Calculated properties

PET-MAD-S 1.6 (machine-learned potential) predicts that Ag8BiCa2Sb [P-4m2, #115] has an energy of mixing from CaAg4Bi and CaAg4Sb in the F-43m structure of -0.505 meV/atom.